Computed values

Formula  Space group  System  Theory  Remark  Result
FeMoTi  Imma, #74  -  PET-OMat-S (machine-learned potential)  without LO-TO splitting  highest zone-center phonon 351 cm⁻¹
CTi2Zr  Cmmm, #65  -  r2SCAN meta-GGA  -  density of states within about 0.2 eV of the Fermi level 0.777 states/eV per atom; mean Fermi velocity 3.017 10⁵ m/s; Drude plasma energy (mean over directions) 3.881 eV; resistivity times mean free path, ρλ (mean over directions) 11.98 10⁻¹⁶ Ω m²
Ba3O8Sb2  R-3m, #166  (0001) plane strained biaxially by +2.4%, remaining dimensions unchanged  GGA-PBEsol  -  energy relative to the unstrained cell 7.971 meV/atom; mean in-plane stress, positive in tension 2.923 GPa
Ni5PdV2  I4/mmm, #139  -  r2SCAN+rVV10  -  magnetic moment 0.3 μB per atom